Formula; Case; Method; Remark; Result
C diffusion in bulk Cu; -; GGA-PBEsol; the same calculation in r2SCAN missed its lab check; activation energy including any defect formation 1.20 eV
Si diffusion along the Σ3 (111)[1-10] symmetric tilt grain boundary in bcc Mo; -; GGA-PBEsol; the same calculation in r2SCAN missed its lab check; "activation energy including any defect formation (along [1-10]) 1.97 eV; activation energy including any defect formation (along [11-2]) 1.97 eV; activation energy in the easiest direction minus the bulk's -2.10 eV; activation energy in the easiest direction minus the bulk's, plus the segregation energy -2.91 eV"
O diffusion along the (20-21)[1-210] symmetric tilt grain boundary in hcp Ru; -; GGA-PBEsol; the same calculation in r2SCAN missed its lab check; "activation energy including any defect formation (along [1-210]) 1.00 eV; activation energy including any defect formation (along [10-1-4]) 2.27 eV; activation energy in the easiest direction minus the bulk's -0.04 eV; activation energy in the easiest direction minus the bulk's, plus the segregation energy -1.34 eV"
S diffusion along the Σ3 (111)[1-10] symmetric tilt grain boundary in fcc Ir; -; RPBE; the same calculation in r2SCAN missed its lab check; "activation energy including any defect formation (along [1-10]) 2.54 eV; activation energy including any defect formation (along [11-2]) 2.54 eV"
tellurium diffusion along the Σ11 (113)[11̄0] symmetric tilt grain boundary in face-centered cubic rhodium; -; r²SCAN; this method missed its lab check; "activation energy including any defect formation (along [1-10]) 2.18 eV; activation energy including any defect formation (along [33-2]) 3.03 eV; activation energy in the easiest direction minus the bulk's -0.96 eV; activation energy in the easiest direction minus the bulk's, plus the segregation energy -1.43 eV"
diffusion of H along the Σ3 (111) symmetric tilt grain boundary with a [11̄0] tilt axis in bcc W; -; r²SCAN; this method missed its lab check; "activation energy including any defect formation (along [1-10]) 0.68 eV; activation energy including any defect formation (along [11-2]) 0.68 eV; activation energy in the easiest direction minus the bulk's 0.46 eV; activation energy in the easiest direction minus the bulk's, plus the segregation energy -0.71 eV"
S diffusion along the Rh(111)/Ti-terminated TiN(111) coincidence interface; matched at 16:13 surface cells, rotated by 13.9°, TiN strained by -0.4% and -0.4%; r²SCAN; "this method missed its lab check; an idealized interface; may depend on the cell's width"; "activation energy including any defect formation (along [-101]) 2.52 eV; activation energy including any defect formation (along [1-21]) 2.52 eV; activation energy in the easiest direction minus the bulk's 0.35 eV; activation energy in the easiest direction minus the bulk's, plus the segregation energy -0.39 eV"
Ru diffusion along the coincident-site Cu(111)/TaN(0001) heterointerface (N-terminated, WC-type TaN); matched at 4:3 surface cells, rotated by 30°, TaN strained by -0.6% and -0.6%; r²SCAN; "this method missed its lab check; an idealized interface"; "activation energy including any defect formation (along [-101]) 1.72 eV; activation energy including any defect formation (along [1-21]) 1.72 eV; activation energy in the easiest direction minus the bulk's -0.67 eV; activation energy in the easiest direction minus the bulk's, plus the segregation energy -0.92 eV"
O diffusion along the coincidence interface of Ru(0001) with O-terminated α-quartz SiO2(0001); matched at 13:4 surface cells, rotated by 13.9°, SiO2 strained by -0.9% and -0.9%; r²SCAN; "this method missed its lab check; an idealized interface; some host atoms leave their sites in the lowest form; may depend on the cell's width"; "activation energy including any defect formation (along [2-1-10]) 2.35 eV; activation energy including any defect formation (along [01-10]) 2.35 eV; activation energy in the easiest direction minus the bulk's 1.22 eV; activation energy in the easiest direction minus the bulk's, plus the segregation energy -2.20 eV"
Pd diffusion along the Ir(111)/Ti-terminated TiN(111) coincidence interface; matched at 16:13 surface cells, rotated by 13.9°, TiN strained by 0.8% and 0.8%; GGA-PBEsol; "the same calculation in r2SCAN missed its lab check; an idealized interface; metastable, as the host can rebuild around the defect"; "activation energy including any defect formation (along [-101]) 3.96 eV; activation energy including any defect formation (along [1-21]) 3.96 eV; activation energy in the easiest direction minus the bulk's -0.58 eV; activation energy in the easiest direction minus the bulk's, plus the segregation energy -0.88 eV"
F diffusion along the coherent interface of Ir(111) with Ru(0001); matched at 1:1 surface cells, rotated by 0°, Ru strained by 0.5% and 0.5%; GGA-PBEsol; "the same calculation in r2SCAN missed its lab check; an idealized interface"; "activation energy including any defect formation (along [-101]) 3.02 eV; activation energy including any defect formation (along [1-21]) 3.02 eV; activation energy in the easiest direction minus the bulk's -0.25 eV; activation energy in the easiest direction minus the bulk's, plus the segregation energy -0.55 eV"